r²SCAN run on HfAuGa (F-43m), +1% (001) biaxial strain finished: strain energy E_s = 2.032 meV atom⁻¹, avg. in-plane stress (+ = tension) = 1.666 GPa
GFN1-xTB (tight binding) run on zinc-blende SiGe (F-43m), +0.75% axial strain in the [110] direction finished: strain energy E_s = 0.387 meV atom⁻¹, stress along the uniaxial loading direction (positive for tension) = 0.773 GPa
PET-OMat-S (machine-learned potential) run on spinel nickel orthogermanate, +1% (001) biaxial strain finished: strain energy E_s = 1.713 meV atom⁻¹, avg. in-plane stress (+ = tension) = 2.610 GPa
LAK run on dimagnesium silicide (Mg2Si) (Fm-3m), -2% (111) biaxial strain finished: strain energy E_s = 8.335 meV atom⁻¹, avg. in-plane stress (+ = tension) = -3.295 GPa
optB88-vdW run on Ga4TeS3 (P3m1), -2.25% (0001) biaxial strain finished: strain energy E_s = 8.553 meV atom⁻¹, avg. in-plane stress (+ = tension) = -2.614 GPa
GGA-PBEsol run on YMoN3 (Ama2), -0.75% biaxial strain in the (010) plane finished: strain energy E_s = 1.231 meV atom⁻¹, avg. in-plane stress (+ = tension) = -1.828 GPa
r²SCAN run on Mg2HgZn2Se5 (R3m), uniaxial ε_[11-20] = +3%, ε_⊥ = 0 finished: strain energy E_s = 5.851 meV atom⁻¹, stress along the uniaxial loading direction (positive for tension) = 2.405 GPa
GGA-PBEsol run on RuIn3 (P42/mnm), +2.4% (110) biaxial strain finished: strain energy E_s = 13.45 meV atom⁻¹, avg. in-plane stress (+ = tension) = 3.927 GPa